Calculated properties

crystal	symmetry	case	functional	result
monoclinic CuAuSe4	P21/m	V_Au defect, in the growth regime where the defect forms most readily	r2SCAN with HSE06 band edges	formation energy at the VBM for charge state -1 1.82 eV; formation energy at the VBM for charge state -2 2.68 eV
MgCdTe2	Pmn21	Cd on Mg's site, in the growth that favours it most	r2SCAN+rVV10 with HSE06 band edges	formation energy with the Fermi level at midgap 0.01 eV
monoclinic Sr2PdIrO6(3 1 -1) surface	C2/m	terminated by O over O, O and Sr2PdIr, from the bulk band edges	hybrid DFT (HSE06)	conduction band minimum below the vacuum level 4.49 eV
Hf6CN2	P-31m	(0001) surface, ending in 3 Hf over CN2	DFT (r2SCAN)	γ_surf 2.18 J m-2